Calculated properties

Compound; Symmetry; Functional; Remark; Result
orthorhombic La₂CoC₄; Ibam; r2SCAN; -; "elastic constant (C44) 34.9 GPa; elastic constant (C55) 45.1 GPa; elastic constant (C66) 35.6 GPa"
monoclinic K₂Tl₃GaBr₆; C2/m; r2SCAN+rVV10; -; "mean Bader charge (K) 0.83 e; mean Bader charge (Tl) 0.67 e; mean Bader charge (Ga) 0.67 e; mean Bader charge (Br) -0.72 e"
tetragonal YSc₄; I4/mmm; r2SCAN; -; "mean Bader basin volume (Y) 26.6 Å³; mean Bader basin volume (Sc) 25.2 Å³"
tetragonal Ba₁₀Sb₄O₃; I4/mmm; r2SCAN+rVV10; -; "unscreened plasma energy of free electrons 2.11 eV; least unscreened plasma energy over polarisations 1.04 eV; lowest plasmon 1.20 eV; width of clear window above plasmon 0.00 eV; sunlight absorbed by an opaque piece 68 %; daylight through a 10 nm film 57 %"
tetragonal Hf₃Mn₂Al; P4/mmm; r2SCAN; -; "interband ε2 (3 eV) 27; interband ε2 (5 eV) 10"
orthorhombic CuAu₃Zn₈; Fmmm; r2SCAN; -; "absorption of a small sphere in water (400 to 700 nm) 18 μm²/μm³; absorption of a small sphere in water (700 to 1350 nm) 2.0 μm²/μm³"
monoclinic SbTeSe; C2/m; r2SCAN+rVV10; -; "mean Bader charge (Sb) 0.81 e; mean Bader charge (Te) -0.19 e; mean Bader charge (Se) -0.62 e"
tetragonal Ca₂CuAu₄Ge₃; P4̄m2; r2SCAN; -; "interband ε2 (3 eV) 9.9; interband ε2 (5 eV) 6.5"
trigonal Cs₃Sc(AsO₄)₂; P3̄m1; r2SCAN; -; "nearest neighbours (As–O) 1.67 Å; nearest neighbours (Sc–O) 2.11 Å; nearest neighbours (Cs–O) 2.92 Å"
tetragonal Sc₄In₃Al; P4/mmm; r2SCAN; metallic, and in good metals electrons carry most of the heat; "bulk over shear modulus 1.67; longitudinal sound speed 5.01 km/s; transverse sound speed 2.89 km/s; mean sound speed 3.21 km/s; Debye temperature 344 K; minimum lattice thermal conductivity 0.78 W/(m K)"
monoclinic C₁₈H₁₂Cl₄; P2₁/c; r2SCAN+rVV10; -; volume 11.2 Å³ per atom
rhombohedral Zr₃C₂; R3̄m; r2SCAN; metallic, and in good metals electrons carry most of the heat; "electronic thermal conductivity by Wiedemann Franz at 300 K 33 W/(m K); bulk over shear modulus 2.11; longitudinal sound speed 6.11 km/s; transverse sound speed 3.29 km/s; mean sound speed 3.68 km/s; Debye temperature 437 K; minimum lattice thermal conductivity 1.1 W/(m K)"